Computed values

compound; space group; case; method; heat of formation [eV atom⁻¹]
BiY3Li4F16; #81; -; r2SCAN meta-GGA; -3.7
Fe2Zn3Ba4Si3O16; #4; -; r2SCAN meta-GGA; -2.6
CaTiC; P-3m1; -; r2SCAN meta-GGA; -0.2
Ti5Te6; #12; -; r2SCAN+rVV10; -0.8
InTi3N5; P63/mmc; -; r2SCAN meta-GGA; -1.0
Ni2SiTe4; #166; -; r2SCAN+rVV10; -0.2
AlCdGeAs3; #82; -; r2SCAN+rVV10; -0.3
NiPdP; P-62m; -; r2SCAN meta-GGA; -0.5
W4ScB; #63; -; r2SCAN meta-GGA; -0.1
Ag2RbF4; #70; -; r2SCAN meta-GGA; -1.7
Ti3S4F; #1; -; r2SCAN+rVV10; -2.0
CaRuSiSe5; Pmmn; -; r2SCAN meta-GGA; -0.7
Al9Pd3Sm; #155; -; DFT (PBEsol); -0.6
Hf3LaAs4; #164; -; r2SCAN+rVV10; -1.3
2H-LiNbS2; P63/mmc; -; r2SCANh; -1.5
NbBiSrO5; #8; -; r2SCAN meta-GGA; -2.6
Ir2NiO5; #8; -; r2SCAN+U; -1.1
ZrPd2BiS6; #6; -; r2SCAN+rVV10; -0.8
CdRh4Fe3; #229; -; r2SCAN meta-GGA; -0.2
ZnPdP2; #29; -; r2SCAN meta-GGA; -0.3
NbMgYCaO6; #4; -; r2SCAN meta-GGA; -3.3
Ge3S5; #54; -; r2SCAN+rVV10; -0.3
Rh3CrO6; #14; -; HSE06 hybrid DFT; -1.2
MoRuAl2Se6; #2; non-spin-polarized; r2SCAN+rVV10; -0.6